Simulation summary

ordered Ba0.75Ca0.25 (No. 123) | DFT-LDA | V/N: 50 Å^3/atom
LaYV2O8 (No. 119) | DFT (PBEsol) | V/N: 14 Å^3/atom
La2ZnSi (No. 26) | r2SCAN+SOC | V/N: 27 Å^3/atom
ordered Mg0.6Zn0.4 (No. 71) | HSEsol | V/N: 19 Å^3/atom
LaInOSe2 (No. 39) | PBE0 | V/N: 23 Å^3/atom
ZrCu2Ni2Ga (No. 44), under biaxial strain of +0.5% in the (001) plane | PET-OMat-S (machine-learned potential) | V/N: 14 Å^3/atom
ordered CoPSe0.5S0.5 (No. 4) | r2SCAN+rVV10 | V/N: 14 Å^3/atom
AuScO2 (R-3m) | r2SCAN meta-GGA | V/N: 14 Å^3/atom
LiK2BiBr6 (No. 146) | r2SCAN meta-GGA | V/N: 33 Å^3/atom
MgZn2O3 (No. 139), under biaxial strain of -0.8% in the (001) plane | MS-B86bl | V/N: 10 Å^3/atom
ScHfSnN (No. 187) | SevenNet-0 (machine-learned potential) | V/N: 17 Å^3/atom
Ta3Nb3Mo2WMn3 (No. 44) | HSE06 hybrid DFT | V/N: 15 Å^3/atom
ordered In0.625Al0.375As (No. 8) | BEEF-vdW | V/N: 28 Å^3/atom
3R-NbS2, under biaxial strain of -1% in the (0001) plane | rVV10 | V/N: 20 Å^3/atom
RuCu2 (No. 71) | r2SCAN meta-GGA | V/N: 12 Å^3/atom
ordered Si0.5Ge0.25Sn0.25 (No. 156), pressure: 1 GPa | GFN1-xTB (tight binding) | V/N: 24 Å^3/atom